Compound & Space group & System & observed & Functional & Result \\
\hline
orthorhombic TaIrSi & Pnma, No. 62 & neutral interstitial carbon (C$_\text{i}$), 24-atom supercell, referenced to the pure elements & - & r²SCAN & formation energy 2.11 eV \\
Mg2Ga & P63/mmc & (0001) surface, 14.4 Å film & - & v2-sregTM & density of states within about 0.2 eV of the Fermi level 0.390 states/eV per atom \\
alpha-TeO₂ & P4₁2₁2, No. 92 & Au-on-Te substitution, 1 in 8 & undoped TeO2 (P41212): optical gap = 3.5 eV & HSE & theoretical widest gap near the Fermi level 1.998 eV; theoretical gap between filled and empty levels 0.000 eV \\
tetragonal Mg$_{2}$CdZn$_{2}$S$_{5}$ (100) & I$\bar{4}$m2, No. 119 & t$_{film}$ = 5.9 Å & - & HSE & electron affinity 3.23 eV \\
tetragonal BaV$_{2}$P$_{2}$ & I4/mmm, No. 139 & substitutional chromium on the vanadium site (Cr$_\text{V}$), on 1 of 10 sublattice sites & - & PET-OMat-S (machine-learned potential) & substitution energy 0.49 eV \\
tetragonal Fe$_{3}$Pd$_{5}$ (110) & P4/mmm, No. 123 & t$_{film}$ = 3.8 Å & - & HSE & density of states within about 0.2 eV of the Fermi level 0.347 states/eV per atom; spin polarisation near the Fermi level -23.11 %; largest spin moment on one atom 3.549 μB \\
In5Al3P3As5 & Pm & - & - & HISS & theoretical widest gap near the Fermi level 2.027 eV; theoretical gap between filled and empty levels 2.027 eV \\
tetragonal LaCoBC & P4/nmm, No. 129 & - & - & TM & net magnetic moment 0.14 μB per atom \\
LiLuSTe & P3m1 & (11-20) surface, 10.2 Å film & - & r²SCAN & electron affinity 2.98 eV \\
CrB-type YSi & Cmcm & In substituting for Si, 1 in 16 & - & GGA-PBEsol & density of states within about 0.4 eV of the Fermi level 0.561 states/eV per atom \\
monoclinic Ru$_{3}$Co$_{3}$Ni$_{2}$Al$_{4}$ (100) & P2/m, No. 10 & t$_{film}$ = 6.1 Å & - & HISS & theoretical band gap 0.00 eV \\
tetragonal MgYGe & I4/mmm, No. 139 & substitutional aluminum on the germanium site (Al$_\text{Ge}$), on 1 of 10 sublattice sites & - & HSE & density of states within about 0.4 eV of the Fermi level 0.306 states/eV per atom \\